FeGa2Al6 (P-62m) | HSE12s (remark: doubtful: it relaxed to a cell whose proportions differ from the given one's by over 8%) | net magnetization: 0.2 μ_B/atom
Sn3P4 (P-43m), biaxially strained by -0.8% in the (111) plane | HSE06+BSE | median ħω of optical transitions: 3.737 eV
In2Si2O7 (P2_1/m), uniaxial strain ε = +0.75% along [100] | PBEsol | conduction-band effective mass: 0.32 mₑ
BaLaFeTiO6 (I-4) | HSE06+BSE (remark: not the ground state) | 589 nm reflectivity: 16.69 % | 589 nm refractive index: 2.382